Calculated properties

r²SCAN-D4/SMD//B3LYP-D4 run on the aqueous cleavage of the Si-N bond of Si(OSiH3)3-NHSiH3 (a cluster model of silicon oxynitride) by water (helped by NH3), 3 further explicit waters, etchant at 1 mol/L, associative path (remark: this method missed its lab check) finished: Gibbs free energy of association of the separated reactants into the reactant complex at 25 °C = 30.0 kJ/mol, relative Gibbs energy of TS1 (Si-O formation, 25 °C, separated reactants taken as zero) = 49.9 kJ/mol, Gibbs free energy of the first intermediate (adduct) relative to the separated reactants at 25 °C = 45.3 kJ/mol, free energy of intermediate 2 (an adduct) with respect to the isolated reactants at 25 °C = 24.9 kJ/mol, free energy of the H-transfer transition state TS3 relative to the isolated reactants at 25 °C = 49.2 kJ/mol, G(INT3, adduct) − G(separated reactants) at 25 °C = 23.0 kJ/mol
DLPNO-CCSD(T)/CBS//B3LYP-D4 plus ωB97M-V/SMD solvation run on the aqueous cleavage of the Si-H bond of SiH2(GeH3)-H (a cluster model of SiGe) by NH2O⁻, 3 further explicit waters, etchant at 1 mol/L, associative path (remark: this method missed its lab check) finished: Gibbs free energy of association of the separated reactants into the reactant complex at 25 °C = 31.3 kJ/mol, ΔG of the adduct intermediate with respect to the separate reactants at 25 °C = 5.6 kJ/mol, ΔG‡ of TS2 (Si–H scission with H transfer, 25 °C) measured from the separated reactants = 81.2 kJ/mol, relative Gibbs energy of the post-reaction complex (25 °C, separated reactants as zero) = -53.7 kJ/mol